First-principles data

Formula & Space group & Case & Method & Remark & Result \\
\hline
Mo(C$_6$H$_6$)$_2$ adsorbed on Mo(110) with an H precoverage of 4.6 nm⁻² & - & cell cross-section 1.75 nm^2 & RPBE//rev-vdW-DF2 & the same calculation in rev-vdW-DF2 missed its lab check on clean surfaces & energy of adsorption (negative = exothermic) -0.08 eV \\
monoclinic ZrO$_2$ & - & carbon interstitial, total magnetization (μB): 0 for q = +4, 1 for q = +3, metastable minimum for q = +4 & HISS & one charge is never the lowest (negative U); this method missed its lab check & ε(+4/+3) − E$_v$ 3.30 eV; E$_c$ − ε(+4/+3) 2.84 eV \\
H2O attack on the Si-P bond of Si(OH)$_3$-PH$_2$ (P-doped Si cluster model) in aqueous solution, leading to its cleavage & - & model with 3 extra explicit waters, reacting associatively in pure water & ωB97M-V/C-PCM//B3LYP-D4 & this method missed its lab check & Gibbs energy of activation at 25 °C taken as the largest increase from the reactants or any preceding minimum 93.7 kJ mol⁻¹; log10 of the pseudo-first-order Eyring rate constant per bond in s⁻¹ at 25 °C in pure water -3.6 \\
the aqueous cleavage of the Si-O bond of Si(OH)3-OAl(OH)2(H2O) (a cluster model of a silicate of Al) by HF with H3O⁺ & - & 3 further explicit waters, etchant at 1 mol/L, its parts already together, associative path & ωB97M-V/SMD//B3LYP-D4 & this method missed its lab check; the metal has fewer neighbors than in many solids, so may react far more easily than its film; the metal may hold too few waters; forms with a further bridge, which can be much lower, were left out & log10 k (Eyring, per bond, k in s⁻¹, 25 °C, 1 M preassociated etchant) 2.5 \\
freestanding GaN thin film with (0001) orientation and 6 cation layers derived from the wurtzite structure (P63mc) & - & 2×2 supercell, 2 Cl⁻ adsorbed on the positive surface and as many H⁺ on the negative surface per 35 Å² cell & PBEsol on r2SCAN+rVV10 geometries & not checked against measurements; unsure, as the film's gap is nearly or fully closed in r2SCAN+rVV10; sensitive to the arrangement of H & vacuum level of the positively polarized surface relative to the negatively polarized surface -0.96 eV \\
the reaction Hf(N(CH3)2)3* → Hf(N(CH3)2)2* + N(CH3)2* on Si-terminated HfSi(210) (axes b < c < a) & - & - & r2SCAN+rVV10//rev-vdW-DF2 & this method puts whole depositions too far uphill & reaction energy relative to isolated adsorbed species, without coadsorbate interactions 0.99 eV \\
oxygen interstitial defect in amorphous In-Ga-Zn oxide of metal composition In:Ga:Zn = 3:2:1 & - & at a site where it rests at charge 0 as a peroxide ion, with O bonded to Ga at 1.89 Å, Ga at 2.06 Å, and O bonded to Ga at 2.08 Å, In at 2.15 Å, In at 2.34 Å, Fermi level at the conduction band minimum, against ½O2 & HISS & a learned potential made the glass; not checked against measurements, and a related check on crystals missed; one site in one model & energy required to form the defect in charge state -2 -1.82 eV \\
reaction Ti(N(CH3)2)4* → Ti(CH3NCH2)(N(CH3)2)3* + H* on Si-terminated C54-TiSi2(111) precovered with 8.8 Cl per nm² & - & cell cross-section 1.82 nm^2 & harmonic transition-state theory on RPBE//rev-vdW-DF2 & the layer has a lower arrangement that the search missed; the surface itself rearranges; the layer rearranges into a higher form than its reference, and a lower one may exist; may include a further rebuilding of the surface; may be too fast, as any rise to the separated fragments isn't counted & base-10 logarithm of the reaction probability per incident gas molecule at 300 °C, if not blocked by the layer -40.5 \\
diamond-cubic Ge & - & phosphorus substitutional neighboring a carbon substitutional, total magnetic moment 1 μB for q = 0 and 0 μB for q = -1 & HISS & the pair isn't bound at some charges; this method missed its lab check & ε(0/-1) − E$_v$ 0.85 eV; E$_c$ − ε(0/-1) 0.22 eV \\
non-crystalline InGaZnO$_4$ formed by cooling at 3 kelvin per picosecond & - & Zn atom (bonded to 4 O; 3.70 Å from the defect) at an O vacancy (charge +2; the missing O was bonded to 2 In, 1 Ga and 1 Zn; nearest metals Zn at 2.3 Å, Ga at 2.3 Å, In at 2.4 Å, In at 2.4 Å and Zn at 3.7 Å) & r²SCAN & such values missed their lab check; a learned potential made the glass & C_Q (e²qQ/h) of ⁶⁷Zn 28.7 MHz; EFG asymmetry parameter η 0.72 \\
gas-phase dissociation Ga(NH2)(NHtBu)2⁻ → Ga(NH2)(NHtBu)⁻ + NHtBu & - & - & ωB97M-V//ωB97X-D3(BJ) & not checked against measurements; the ion is at best metastable & ΔE$_{diss}$(0 K) 1.88 eV \\
the sixth transition state in the aqueous cleavage of the Si-N bond of Si(NHSiH3)(NH2)2-NHSiH3 (a cluster model of silicon nitride) by HF2⁻ with NH4⁺ & - & 3 further explicit waters, etchant at 1 mol/L, its parts already together, associative path; at this point: Si-N breaks & B3LYP-D4/C-PCM & - & r(Si–N_leaving) 2.458 Å; modulus of the imaginary frequency ω$_i$ 102 1/cm \\
otherwise unpassivated InN(11$\bar{2}$0) surface & - & reaction NH3(g) + H* → NH2* + H2(g) (exchange with a surface group; the molecule's H atom bonds to the surface group's H atom, and the rest of the molecule stays on the surface) at a surface In atom, periodic surface cell, 1.40 nm² & ωB97M-V//r2SCAN+rVV10 & not checked against measurements; a higher saddle may lie on the way; a lower path may exist; the barrier may be largely the molecule's release from another site; the saddle covers only a later part of the step; the saddle covers only part of the step & reverse barrier from the adsorbed products 0.15 eV \\
the reaction Rh(MeCp)(chd)* → Rh(cyclo[C(CH2)CHCHCHCH])(chd)* + H* on Rh(211) precovered with 7.9 NH per nm² & - & 1.78 nm² cell, chd: 1,3-cyclohexadiene & harmonic transition-state theory on r2SCAN+rVV10//rev-vdW-DF2 & the same calculation in rev-vdW-DF2 missed its lab check on clean surfaces' barriers; the slab's lower magnetic state isn't used; may be too fast, as any rise to the separated fragments isn't counted & log10 of the rate constant of the forward reaction in s⁻¹ at 200 °C -2.6; log10 of the rate constant of the forward reaction in s⁻¹ at 300 °C -0.1; log10 of the rate constant of the forward reaction in s⁻¹ at 400 °C 1.6; base-10 logarithm of the reaction probability per incident gas molecule at 300 °C, if not blocked by the layer -7.3 \\
CHF$_3$ adsorption complex on an isolated two-dimensional WS$_2$ single layer & - & adsorbed as the whole molecule, 0.72 per square nanometre & rev-vdW-DF2//r2SCAN+rVV10 & not checked against measurements & adsorption energy, defined as E(adsorbate/surface) − E(surface) − E(free adsorbate) -0.16 eV \\
bare amorphous Al2O3 & - & etch step NF3(g) → 2 F (each on 1 Al) + NF (on 2 Al and 2 O), with the surface's Al-O formed, and Al-O parted (NF3 breaking its N-F bond), 1.11 nm² cell & transition-state theory on HSE06-D3(BJ)//r2SCAN+rVV10 & not checked against measurements; one patch of a glass that a learned potential made & log base 10 of the number of barrier crossings per second per open site from the gas at 25 °C and 1 Torr 1.6; log base 10 of the number of barrier crossings per second per open site from the gas at 250 °C and 1 Torr 1.5; log base 10 of the number of barrier crossings per second per open site from the gas at 600 °C and 1 Torr 1.7; log₁₀ of the surface reaction rate constant k (s⁻¹) from the adsorbed state at 25 °C 6.8; log₁₀ of the surface reaction rate constant k (s⁻¹) from the adsorbed state at 250 °C 9.2; log₁₀ of the surface reaction rate constant k (s⁻¹) from the adsorbed state at 600 °C 10.5 \\
gaseous PtBr(CO) & - & name: bromo(carbonyl)platinum & binary-encounter-Bethe (BEB) theory on G0W0 levels//ωB97X-D3(BJ) & not checked against measurements & k$_{ion}$ (Maxwellian electrons, k$_{BT}$ = 2 eV) 5.1e-16 m³/s; k$_{ion}$ (Maxwellian electrons, k$_{BT}$ = 3 eV) 3.9e-15 m³/s; k$_{ion}$ (Maxwellian electrons, k$_{BT}$ = 5 eV) 2.3e-14 m³/s; k$_{ion}$ (Maxwellian electrons, k$_{BT}$ = 10 eV) 1.1e-13 m³/s \\
Cu & Fm-3m & solute Sb on the (111) surface, unreconstructed, with the A step (close-packed, with a square microfacet), on the vicinal (557) surface with terraces 12.4 Å wide, one Sb per 7.6 Å of step, with Sb as an adatom on the terrace, in an fcc hollow & GGA-PBEsol & converged only to about 0.04 eV & WF shift vs. the pristine surface -0.03 eV \\
amorphous oxide of In and Zn in the atomic ratio 1:1 & - & O atom (bonded to 1 In and 2 Zn at 1.92 to 2.04 Å), quenched structure 7, no defects & LAK on r2SCAN geometries & such values missed their lab check; a learned potential made the glass & ¹⁷O NMR quadrupolar coupling parameter C_Q 5.97 MHz \\
dissociation of adsorbed O$_2$ into 2 O adatoms on Ir(111) at a Cp coverage of 1.2 nm⁻² & - & cell cross-section 1.61 nm^2 & optB88-vdW//rev-vdW-DF2 & the same calculation in rev-vdW-DF2 missed its lab check on clean surfaces' barriers; the clean surface's cell may differ in width & transition-state energy relative to that on the clean surface, both referenced to the gas phase -0.07 eV \\
pristine (110) facet of Ta & - & ordered monolayer of the phosphonic acid C6H2F5O3P (R-PO(OH)2 → RPO3H* + ½ H2, R = pentafluorophenyl) & BEEF-vdW on rev-vdW-DF2 geometries & not checked against measurements; a small difference, which magnifies errors & incremental reaction energy per added molecule (3.26 → 3.72 nm⁻², negative if exothermic) -1.8 eV; incremental reaction energy per added molecule (3.72 → 4.35 nm⁻², negative if exothermic) -2.1 eV \\
hydrogen interstitial defect in a-In-Ti-O, In/Ti = 5/1 & - & 155-atom model no. 3 & DD-PBE0 + transition-state theory with r2SCAN prefactors & a learned potential made the glass; the activation energy is too high, to judge by measurements on In-Ga-Zn oxides & log10(D [cm²/s]) (q = +1, T = 100 °C) -19.2; log10(D [cm²/s]) (q = +1, T = 200 °C) -15.5; log10(D [cm²/s]) (q = +1, T = 300 °C) -13.2; log10(D [cm²/s]) (q = +1, T = 400 °C) -11.5 \\
Ti substituting for Ru at the Σ5 (210)[001] symmetric tilt grain boundary in CsCl-type RuAl & - & substituting on the most open Ru site, one solute atom per 1.19 nm² & r²SCAN & not checked against measurements & segregation energy from substitutional solution in the RuAl bulk (negative when the solute is bound) -1.92 eV \\
TaSi$_2$(10$\bar{1}$2) surface reaction TaF$_5$* → TaF$_4$* + F* (Si-terminated slab, 11.8 at./nm² of preadsorbed Si) & - & cell cross-section 1.53 nm^2 & rev-vdW-DF2 & - & tantalum-fluorine distance in the activated complex (bond being broken) 2.68 Å; magnitude of the imaginary frequency at the transition state in the rigid-slab approximation 29 1/cm; Q$_{ads}$^TS (Bader, net) -0.69 e; ZPE correction to E$_a$,fwd 0.00 eV \\
AlH(CH$_3$)$_2$* dissociation to AlH(CH$_3$)* and CH$_3$* on the Al-terminated Al$_3$Ta(110) surface at a precoverage of 17.9 Ta nm⁻² & - & cell cross-section 1.4 nm^2 & harmonic transition-state theory on rev-vdW-DF2 & this method missed its lab check on clean surfaces' barriers; it may split as it lands; the barrier may be too high, as the path starts above the reactants' lowest state; further bonds break past the saddle & log10 of the rate constant of the forward reaction in s⁻¹ at 200 °C 9.7; log10 of the rate constant of the forward reaction in s⁻¹ at 300 °C 10.3; log10 of the rate constant of the forward reaction in s⁻¹ at 400 °C 10.7 \\
the reaction Si3H8* → SiH3SiH2* + SiH3* on Si-terminated NiSi2(111) precovered with 15.6 Ni per nm² & - & 1.15 nm² cell & harmonic transition-state theory on RPBE//rev-vdW-DF2 & an adsorbate has partly split; it may split as it lands; the barrier may be far too high, as the path may not begin at the reactant's lowest pose; the saddle is mainly another motion than the bond's breaking & log10 of the rate constant of the forward reaction in s⁻¹ at 200 °C 5.7; log10 of the rate constant of the forward reaction in s⁻¹ at 300 °C 6.9; log10 of the rate constant of the forward reaction in s⁻¹ at 400 °C 7.8 \\
β-Si3N4(0001) with 6.0 NH2 and 6.0 NH per nm² & - & band of the C-C stretch of CH bonded to two C (mixed with the Si-C stretch of C bonded to two C and Si; bend of CH bonded to two C; the 3rd highest in wavenumber of 3 such; one mode per cell) at the reacting site after the step N-H* + SiPh(OMe)3 → N-SiPh(OMe)2* + MeOH, 1.5 nm² cell & rev-vdW-DF2 & not checked against measurements; the product may have lower forms & IR intensity per cell with the field normal to the surface 4.5 km/mol \\
amorphous In-Ga oxide (In:Ga = 1:5) & - & Ga atom (bonded to 4 O; to 5 O without the defect; 2.95 Å from the defect) at an O vacancy with two H 4.2 and 7.2 Å away (charge +2; as one H on metal and a hydroxyl; the missing O was bonded to 3 Ga; the metals nearest to the vacant site are Ga at 1.9 Å, Ga at 2.2 Å, Ga at 2.3 Å, Ga at 3.0 Å and Ga at 3.0 Å) & LAK on r2SCAN geometries & such values missed their lab check; a learned potential made the glass & ⁷¹Ga NMR quadrupolar coupling parameter C_Q 23.1 MHz \\
bare m-HfO$_2$(001) surface & - & N atom (bonded to 2 C and Si, and to Hf of the surface) of intact adsorbed SiMe2(NMe2)2, adsorbed at an areal density of 0.95/nm² & r2SCAN ΔSCF on r2SCAN+rVV10 geometries & not checked against measurements; the surface is metastable, as it has a lower form; a bond of the surface opens & N 1s binding energy shift relative to N bonded to 2 C and one Si in gas-phase SiMe2(NMe2)2 1.33 eV; initial-state contribution to the N 1s core-level shift relative to N bonded to 2 C and Si in gas-phase SiMe2(NMe2)2 2.70 eV; N 1s final-state shift referenced to N bonded to 2 C and Si in the free Me2Si(NMe2)2 molecule -1.37 eV \\
BPSG oxide with atomic ratios B/Si = 3/14 and P/Si = 2/14 (simulation cell Si$_{28}$B$_6$P$_4$O$_{75}$) & - & reaction P-O + H2S → P-SH + H-O of one molecule with one P-O bond, at one 1.57 Å bond picked for a low transition state and for a low product, with the attacked P bonded to 4 O, and the leaving O to 1 P and 1 Si at an angle of 151° to the bond, at the transition state & r2SCAN+rVV10 & the glass is a bond-switching model; other bonds change too; the highest of 2 saddles; a higher saddle may lie on the way & atoms-in-molecules (AIM) charge on the P undergoing attack 3.34 e; QTAIM charge of the leaving O atom -1.52 e; Bader charge of the molecule-derived S -0.34 e; Bader charge q(H) of the transferred atom 0.69 e \\
bare CoO(100) & - & reaction Co* + 2 HCl(g) + 2 NH3(g) → Co vacancy holding 2 H + CoCl2(NH3)2(g) at a top Co atom (originally bonded to 5 O), 1.42 nm² cell & r2SCAN+rVV10 & not checked against measurements; a structure isn't fully relaxed; another spin state is close in energy & energy change of the overall reaction per etched atom -2.26 eV \\
2H-MoTe$_2$ & - & sodium at the molybdenum position & r2SCAN+rVV10 with HSE06 band edges & a charge may not be stable & ε(+1/0) − E$_v$ 0.11 eV; E$_c$ − ε(+1/0) 1.08 eV \\